At the DFT (PBEsol) level, an YScCu2O4(11-20) slab (space group P-3m1, No. 164) (5.0 Å thin film) shows an ionization potential (IP) of 3.87 eV.

At the rMS-RPBEl level, a two-dimensional (2D) nanosheet of Pt2S3Se (space group P2/m, No. 10) (1-layer slab) shows an ionization potential (IP) of 6.01 eV.

According to DFT (r2SCAN), a KLuO2(11-20) slab (space group R-3m, No. 166) (8.4 Å thin film) has an ionization potential (IP) of 3.61 eV.

According to hybrid DFT (HSE06), an Al2SiS(110) slab (space group I-42d, No. 122) (15.7 Å thin film) has an ionization potential (IP) of 5.50 eV.

At the rVV10 level, a two-dimensional (2D) nanosheet of LaAt3 (space group Cmcm, No. 63) (1-layer slab) shows an ionization potential (IP) of 5.57 eV.

According to DFT (r2SCAN), an In2Ga2P3As(11-20) slab (space group P3m1, No. 156) (8.0 Å thin film) has an ionization potential (IP) of 5.52 eV.

According to r²SCAN+rVV10, the (010) surface of MnGa2O4 (space group C2/m) (4.5 Å film) (remark: not the ground state) has an ionization potential (IP) of 4.47 eV.

According to HISS+SOC, a two-dimensional (2D) nanosheet of BiTe2Br4 (space group P-1, No. 2) (number of layers: 2) has an ionization potential (IP) of 7.35 eV.